r2SCAN meta-GGA predicts that an O atom (neighbours Ga at 1.91 Å (which has 4 O), In at 2.08 Å (4 O), In at 2.16 Å (5 O), Zn at 2.25 Å (6 O); 2.68 Å from the defect) at an O vacancy (charge +1; the missing O was bonded to 2 In and 2 Ga; nearest metals In at 2.0 Å, Ga at 2.1 Å, Ga at 2.3 Å, In at 2.6 Å and Zn at 2.9 Å) in amorphous InGaZnO4 (remark: not checked against measurements; a learned potential made the glass; it may ionize in a larger cell; this form is never the stable one in HSE06) has a contact hyperfine parameter for O-17 of -60.8 MHz, a ¹⁷O hyperfine principal value (smallest in magnitude) of -53.2 MHz, a principal value of A(¹⁷O) with the second-largest magnitude of -53.9 MHz and a principal ¹⁷O HFCC (largest in magnitude) of -75.4 MHz.
HSE06 on r2SCAN geometries gives an O atom (neighbours Ga at 1.86 Å (which has 3 O), Zn at 2.08 Å (4 O), In at 2.20 Å (5 O), In at 2.39 Å (6 O); 2.21 Å from the defect) at an O vacancy (charge +1; the missing O was bonded to 2 Ga and 1 Zn; nearest metals Ga at 1.8 Å, Ga at 1.9 Å, Zn at 2.1 Å, Ga at 3.2 Å and In at 3.5 Å) in amorphous In-Ga-Zn oxide (In:Ga:Zn = 10:1:1) (remark: not checked against measurements; a learned potential made the glass; it may ionize in a larger cell; this form is never the stable one in HSE06) a contact hyperfine parameter for O-17 of -69.3 MHz, a ¹⁷O hyperfine principal value (smallest in magnitude) of -60.7 MHz, a principal value of A(¹⁷O) with the second-largest magnitude of -61.1 MHz and a principal ¹⁷O HFCC (largest in magnitude) of -86.2 MHz.
HSE06 on r2SCAN geometries predicts that an O atom (neighbours Ga at 1.87 Å (which has 4 O), Ga at 1.91 Å (5 O), Ga at 1.92 Å (5 O); 2.34 Å from the defect) at interstitial H (charge 0; as H on metal; nearest metals Zn at 1.7 Å, Zn at 2.6 Å, Ga at 2.9 Å, Ga at 3.2 Å and Zn at 3.3 Å) in amorphous In-Ga-Zn oxide (In:Ga:Zn = 1:2:1) (remark: a learned potential made the glass; the structure isn't a minimum in HSE06; this form is never the stable one in HSE06) has a contact hyperfine parameter for O-17 of -24.6 MHz, a ¹⁷O hyperfine principal value (smallest in magnitude) of -16.3 MHz, a principal value of A(¹⁷O) with the second-largest magnitude of -16.4 MHz and a principal ¹⁷O HFCC (largest in magnitude) of -41.0 MHz.
r2SCAN meta-GGA predicts that an O atom (neighbours Ga at 1.85 Å (which has 4 O), Ga at 1.96 Å (5 O), In at 2.17 Å (4 O); 3.23 Å from the defect) at an O vacancy (charge +1; the missing O was bonded to 2 In and 2 Zn; nearest metals In at 2.0 Å, Zn at 2.1 Å, Zn at 2.3 Å, In at 2.8 Å and Zn at 3.2 Å) in a-In–Ga–Zn–O with cation ratio In:Ga:Zn = 1:3:2 (remark: not checked against measurements; a learned potential made the glass; this form is never the stable one in HSE06) has a contact hyperfine parameter for O-17 of -63.9 MHz, a ¹⁷O hyperfine principal value (smallest in magnitude) of -47.6 MHz, a principal value of A(¹⁷O) with the second-largest magnitude of -47.8 MHz and a principal ¹⁷O HFCC (largest in magnitude) of -96.4 MHz.
LAK on r2SCAN geometries gives an O atom (neighbours Ga at 1.83 Å (which has 4 O), Ga at 1.83 Å (4 O), Zn at 2.07 Å (4 O); 2.55 Å from the defect) at an O vacancy (charge +1; the missing O was bonded to 2 Ga and 2 Zn; nearest metals Ga at 2.2 Å, Ga at 2.3 Å, Zn at 2.4 Å, Zn at 2.6 Å and Ga at 3.5 Å) in a-Ga-Zn-O (cation ratio Ga:Zn = 2:1) (remark: not checked against measurements; a learned potential made the glass; this form is never the stable one in HSE06) a contact hyperfine parameter for O-17 of -39.5 MHz, a ¹⁷O hyperfine principal value (smallest in magnitude) of -31.5 MHz, a principal value of A(¹⁷O) with the second-largest magnitude of -31.7 MHz and a principal ¹⁷O HFCC (largest in magnitude) of -55.3 MHz.
r2SCAN meta-GGA gives an O atom (neighbours Ga at 1.90 Å (which has 4 O), Ga at 1.92 Å (4 O), Ga at 2.12 Å (4 O), Zn at 2.38 Å (5 O); 1.84 Å from the defect) at an O vacancy (charge +1; the missing O was bonded to 1 Ga and 2 Zn; nearest metals Ga at 1.6 Å, Zn at 1.6 Å, Zn at 2.5 Å, Ga at 3.3 Å and Ga at 3.3 Å) in a-Ga-Zn-O (cation ratio Ga:Zn = 1:1) (remark: not checked against measurements; a learned potential made the glass; this form is never the stable one in HSE06) a contact hyperfine parameter for O-17 of -98.0 MHz, a ¹⁷O hyperfine principal value (smallest in magnitude) of -83.0 MHz, a principal value of A(¹⁷O) with the second-largest magnitude of -83.0 MHz and a principal ¹⁷O HFCC (largest in magnitude) of -128 MHz.
HSE06 on r2SCAN geometries gives an O atom (neighbours Zn at 1.93 Å (which has 4 O), Zn at 2.01 Å (4 O), Zn at 2.10 Å (4 O), In at 2.19 Å (4 O); 3.07 Å from the defect) at an O vacancy (charge +1; the missing O was bonded to 3 In; nearest metals In at 1.9 Å, In at 2.2 Å, In at 2.9 Å, Zn at 3.1 Å and Zn at 3.2 Å) in a-In-Zn-O (cation ratio In:Zn = 1:5) (remark: not checked against measurements; a learned potential made the glass; it may ionize in a larger cell; this form is never the stable one in HSE06) a contact hyperfine parameter for O-17 of -97.0 MHz, a ¹⁷O hyperfine principal value (smallest in magnitude) of -79.0 MHz, a principal value of A(¹⁷O) with the second-largest magnitude of -80.0 MHz and a principal ¹⁷O HFCC (largest in magnitude) of -131 MHz.
r2SCAN meta-GGA gives an O atom (neighbours Zn at 2.11 Å (which has 4 O), In at 2.12 Å (5 O), In at 2.15 Å (5 O), In at 2.22 Å (6 O); 3.47 Å from the defect) at an O vacancy (charge +1; the missing O was bonded to 3 In and 1 Zn; nearest metals Zn at 1.8 Å, In at 2.1 Å, In at 2.1 Å, In at 2.9 Å and In at 3.1 Å) in a-In-Zn-O (cation ratio In:Zn = 1:1) (remark: not checked against measurements; a learned potential made the glass; it may ionize in a larger cell; this form is never the stable one in HSE06) a contact hyperfine parameter for O-17 of -43.6 MHz, a ¹⁷O hyperfine principal value (smallest in magnitude) of -34.5 MHz, a principal value of A(¹⁷O) with the second-largest magnitude of -34.6 MHz and a principal ¹⁷O HFCC (largest in magnitude) of -61.7 MHz.
r2SCAN meta-GGA predicts that an O atom (neighbours Ga at 1.85 Å (which has 4 O), Ga at 1.89 Å (4 O), In at 2.40 Å (6 O); 2.05 Å from the defect) at an O vacancy (charge +1; the missing O was bonded to 1 In, 1 Ga and 1 Zn; nearest metals Zn at 1.7 Å, Ga at 2.0 Å, In at 2.2 Å, Ga at 2.8 Å and Zn at 3.5 Å) in a-In–Ga–Zn–O with cation ratio In:Ga:Zn = 2:1:1 (remark: not checked against measurements; a learned potential made the glass; it may ionize in a larger cell; this form is never the stable one in HSE06) has a contact hyperfine parameter for O-17 of -40.3 MHz, a ¹⁷O hyperfine principal value (smallest in magnitude) of -31.8 MHz, a principal value of A(¹⁷O) with the second-largest magnitude of -32.0 MHz and a principal ¹⁷O HFCC (largest in magnitude) of -57.0 MHz.
r2SCAN meta-GGA gives an O atom (neighbours Ga at 1.86 Å (which has 3 O), Ga at 1.89 Å (4 O), In at 2.20 Å (6 O); 3.07 Å from the defect) at an O vacancy (charge +1; the missing O was bonded to 4 Ga; nearest metals Ga at 1.9 Å, Ga at 2.3 Å, Ga at 2.3 Å, Ga at 2.4 Å and Ga at 3.2 Å) in a-In-Ga-O (cation ratio In:Ga = 1:2) (remark: not checked against measurements; a learned potential made the glass; this form is never the stable one in HSE06) a contact hyperfine parameter for O-17 of -32.2 MHz, a ¹⁷O hyperfine principal value (smallest in magnitude) of -19.6 MHz, a principal value of A(¹⁷O) with the second-largest magnitude of -19.8 MHz and a principal ¹⁷O HFCC (largest in magnitude) of -57.2 MHz.
LAK on r2SCAN geometries gives an O atom (neighbours In at 2.07 Å (which has 6 O), In at 2.20 Å (6 O), In at 2.24 Å (6 O), In at 2.42 Å (5 O); 2.53 Å from the defect) at an O vacancy (charge +1; the missing O was bonded to 2 In and 1 Ga; nearest metals Ga at 1.9 Å, In at 2.0 Å, In at 2.7 Å, In at 3.3 Å and In at 3.5 Å) in a-In-Ga-O (cation ratio In:Ga = 2:1) (remark: not checked against measurements; a learned potential made the glass; it may ionize in a larger cell; this form is never the stable one in HSE06) a contact hyperfine parameter for O-17 of -58.0 MHz, a ¹⁷O hyperfine principal value (smallest in magnitude) of -49.2 MHz, a principal value of A(¹⁷O) with the second-largest magnitude of -49.6 MHz and a principal ¹⁷O HFCC (largest in magnitude) of -75.2 MHz.
LAK on r2SCAN geometries gives an O atom (neighbours Ga at 1.89 Å (which has 4 O), In at 2.08 Å (5 O), In at 2.21 Å (6 O); H at 1.86 Å; 1.86 Å from the defect) at interstitial H (charge 0; as H on metal; nearest metals In at 2.0 Å, In at 2.2 Å, Ga at 2.3 Å, In at 2.5 Å and In at 3.3 Å) in a-In–Ga–Zn–O with cation ratio In:Ga:Zn = 4:2:3 (remark: a learned potential made the glass; this form is never the stable one in HSE06) a contact hyperfine parameter for O-17 of -81.0 MHz, a ¹⁷O hyperfine principal value (smallest in magnitude) of -45.0 MHz, a principal value of A(¹⁷O) with the second-largest magnitude of -46.0 MHz and a principal ¹⁷O HFCC (largest in magnitude) of -153 MHz.
r2SCAN meta-GGA predicts that an O atom (neighbours Ga at 1.82 Å (which has 3 O), Zn at 1.96 Å (4 O), In at 2.02 Å (4 O); 2.8 Å from the defect) at an O vacancy holding one H (charge 0; as H on metal; the missing O was bonded to 2 Ga and 1 Zn; nearest metals Ga at 1.9 Å, Zn at 2.5 Å, Ga at 2.7 Å, Zn at 3.1 Å and Zn at 3.2 Å) in amorphous In-Ga-Zn oxide (In:Ga:Zn = 1:1:2) (remark: not checked against measurements; a learned potential made the glass; this form is never the stable one in HSE06) has a contact hyperfine parameter for O-17 of -44.1 MHz, a ¹⁷O hyperfine principal value (smallest in magnitude) of -33.6 MHz, a principal value of A(¹⁷O) with the second-largest magnitude of -34.3 MHz and a principal ¹⁷O HFCC (largest in magnitude) of -64.5 MHz.
r2SCAN meta-GGA gives an O atom (neighbours Zn at 2.07 Å (which has 4 O), In at 2.08 Å (5 O), In at 2.11 Å (6 O), Zn at 2.21 Å (5 O); 2.52 Å from the defect) at interstitial H (charge 0; as H on metal; nearest metals Zn at 1.7 Å, Zn at 1.8 Å, Zn at 2.9 Å, In at 3.1 Å and Zn at 3.2 Å) in a-In-Zn-O (cation ratio In:Zn = 1:2) (remark: a learned potential made the glass; this form is never the stable one in HSE06) a contact hyperfine parameter for O-17 of -36.3 MHz, a ¹⁷O hyperfine principal value (smallest in magnitude) of -20.1 MHz, a principal value of A(¹⁷O) with the second-largest magnitude of -20.2 MHz and a principal ¹⁷O HFCC (largest in magnitude) of -68.4 MHz.
HSE06 on r2SCAN geometries predicts that an O atom (neighbours Ga at 1.87 Å (which has 4 O), Zn at 1.99 Å (4 O), In at 2.16 Å (6 O); 2.61 Å from the defect) at interstitial H (charge 0; as H on metal; nearest metals Zn at 1.7 Å, Zn at 2.8 Å, Ga at 2.9 Å, In at 3.2 Å and In at 3.3 Å) in a-In–Ga–Zn–O with cation ratio In:Ga:Zn = 2:1:2 (remark: a learned potential made the glass; the structure isn't a minimum in HSE06; this form is never the stable one in HSE06) has a contact hyperfine parameter for O-17 of -27.1 MHz, a ¹⁷O hyperfine principal value (smallest in magnitude) of -13.4 MHz, a principal value of A(¹⁷O) with the second-largest magnitude of -13.5 MHz and a principal ¹⁷O HFCC (largest in magnitude) of -54.6 MHz.
LAK on r2SCAN geometries gives an O atom (neighbours Ga at 1.83 Å (which has 4 O), Zn at 2.05 Å (4 O), In at 2.15 Å (6 O); H at 2.27 Å; 2.27 Å from the defect) at interstitial H (charge 0; as H on metal; nearest metals In at 1.9 Å, Ga at 2.0 Å, Zn at 2.4 Å, In at 3.5 Å and Zn at 3.6 Å) in a-In–Ga–Zn–O with cation ratio In:Ga:Zn = 3:1:1 (remark: a learned potential made the glass; the structure isn't a minimum in HSE06; this form is never the stable one in HSE06) a contact hyperfine parameter for O-17 of -21.6 MHz, a ¹⁷O hyperfine principal value (smallest in magnitude) of -8.7 MHz, a principal value of A(¹⁷O) with the second-largest magnitude of -9.3 MHz and a principal ¹⁷O HFCC (largest in magnitude) of -46.9 MHz.
HSE06 on r2SCAN geometries gives an O atom (neighbours Zn at 1.99 Å (which has 4 O), In at 2.18 Å (5 O), In at 2.20 Å (4 O), In at 2.21 Å (6 O); 3.35 Å from the defect) at an O vacancy holding one H (charge 0; as H on metal; the missing O was bonded to 2 In and 2 Zn; nearest metals Zn at 1.9 Å, In at 2.0 Å, Zn at 2.0 Å, In at 2.5 Å and In at 3.5 Å) in a-In–Ga–Zn–O with cation ratio In:Ga:Zn = 2:1:3 (remark: not checked against measurements; a learned potential made the glass; it may ionize in a larger cell; this form is never the stable one in HSE06) a contact hyperfine parameter for O-17 of -142 MHz, a ¹⁷O hyperfine principal value (smallest in magnitude) of -130 MHz, a principal value of A(¹⁷O) with the second-largest magnitude of -130 MHz and a principal ¹⁷O HFCC (largest in magnitude) of -166 MHz.
HSE06 on r2SCAN geometries predicts that an O atom (neighbours Ga at 1.89 Å (which has 5 O), Ga at 1.89 Å (4 O), Ga at 1.92 Å (3 O); 2.62 Å from the defect) at an O vacancy holding one H (charge 0; as H on metal; the missing O was bonded to 3 Ga; nearest metals Ga at 1.3 Å, Ga at 1.7 Å, Ga at 2.8 Å, Ga at 3.3 Å and Ga at 3.5 Å) in a-Ga-Zn-O (cation ratio Ga:Zn = 5:1) (remark: not checked against measurements; a learned potential made the glass; this form is never the stable one in HSE06) has a contact hyperfine parameter for O-17 of -44.9 MHz, a ¹⁷O hyperfine principal value (smallest in magnitude) of -35.5 MHz, a principal value of A(¹⁷O) with the second-largest magnitude of -35.8 MHz and a principal ¹⁷O HFCC (largest in magnitude) of -63.3 MHz.
LAK on r2SCAN geometries gives an O atom (neighbours Ga at 1.84 Å (which has 4 O), Zn at 1.88 Å (3 O), Zn at 1.97 Å (5 O); 2.45 Å from the defect) at interstitial H (charge 0; as H on metal; nearest metals Zn at 1.7 Å, Zn at 1.7 Å, Ga at 2.8 Å, Zn at 2.8 Å and Zn at 3.1 Å) in a-In–Ga–Zn–O with cation ratio In:Ga:Zn = 1:3:6 (remark: a learned potential made the glass; the structure isn't a minimum in HSE06; this form is never the stable one in HSE06) a contact hyperfine parameter for O-17 of -27.9 MHz, a ¹⁷O hyperfine principal value (smallest in magnitude) of -8.2 MHz, a principal value of A(¹⁷O) with the second-largest magnitude of -8.6 MHz and a principal ¹⁷O HFCC (largest in magnitude) of -67.1 MHz.
r2SCAN meta-GGA predicts that an O atom (neighbours Zn at 1.93 Å (which has 3 O), Zn at 2.03 Å (4 O), Zn at 2.07 Å (3 O), Zn at 2.14 Å (4 O); 3.1 Å from the defect) at an O vacancy holding one H (charge 0; as H on metal; the missing O was bonded to 4 Zn; nearest metals Zn at 1.7 Å, Zn at 2.1 Å, Zn at 2.2 Å, Zn at 2.7 Å and Ga at 3.2 Å) in a-Ga-Zn-O (cation ratio Ga:Zn = 1:5) (remark: not checked against measurements; a learned potential made the glass; it may ionize in a larger cell; this form is never the stable one in HSE06) has a contact hyperfine parameter for O-17 of -117 MHz, a ¹⁷O hyperfine principal value (smallest in magnitude) of -111 MHz, a principal value of A(¹⁷O) with the second-largest magnitude of -111 MHz and a principal ¹⁷O HFCC (largest in magnitude) of -130 MHz.
r2SCAN meta-GGA gives an O atom (neighbours Ga at 1.88 Å (which has 4 O), Ga at 1.89 Å (3 O), Ga at 1.92 Å (4 O); 2.89 Å from the defect) at an O vacancy (charge +1; the missing O was bonded to 3 Ga; nearest metals Ga at 1.8 Å, Ga at 1.8 Å, Ga at 1.9 Å, Ga at 3.4 Å and Ga at 3.5 Å) in amorphous Ga2O3 (remark: not checked against measurements; a learned potential made the glass; this form is never the stable one in HSE06) a contact hyperfine parameter for O-17 of -61.0 MHz, a ¹⁷O hyperfine principal value (smallest in magnitude) of -48.2 MHz, a principal value of A(¹⁷O) with the second-largest magnitude of -48.4 MHz and a principal ¹⁷O HFCC (largest in magnitude) of -86.4 MHz.
HSE06 on r2SCAN geometries predicts that an O atom (neighbours Zn at 2.03 Å (which has 4 O), In at 2.12 Å (6 O), Zn at 2.16 Å (5 O), In at 2.20 Å (5 O); H at 2.27 Å; 2.27 Å from the defect) at interstitial H (charge 0; as H on metal; nearest metals Zn at 1.8 Å, Zn at 1.9 Å, In at 2.1 Å, Zn at 2.1 Å and In at 3.2 Å) in a-In–Ga–Zn–O with cation ratio In:Ga:Zn = 5:1:6 (remark: a learned potential made the glass; the structure isn't a minimum in HSE06; this form is never the stable one in HSE06) has a contact hyperfine parameter for O-17 of -30.2 MHz, a ¹⁷O hyperfine principal value (smallest in magnitude) of -7.9 MHz, a principal value of A(¹⁷O) with the second-largest magnitude of -8.2 MHz and a principal ¹⁷O HFCC (largest in magnitude) of -74.6 MHz.
r2SCAN meta-GGA gives an O atom (neighbours Zn at 2.04 Å (which has 5 O), Zn at 2.05 Å (5 O), In at 2.12 Å (3 O), In at 2.20 Å (6 O); 2.85 Å from the defect) at an O vacancy holding one H (charge 0; as H on metal; the missing O was bonded to 3 In; nearest metals In at 2.0 Å, In at 2.2 Å, In at 2.4 Å, Zn at 3.4 Å and Zn at 3.5 Å) in a-In–Ga–Zn–O with cation ratio In:Ga:Zn = 3:1:2 (remark: not checked against measurements; a learned potential made the glass; it may ionize in a larger cell; this form is never the stable one in HSE06) a contact hyperfine parameter for O-17 of -45.6 MHz, a ¹⁷O hyperfine principal value (smallest in magnitude) of -36.9 MHz, a principal value of A(¹⁷O) with the second-largest magnitude of -37.1 MHz and a principal ¹⁷O HFCC (largest in magnitude) of -62.6 MHz.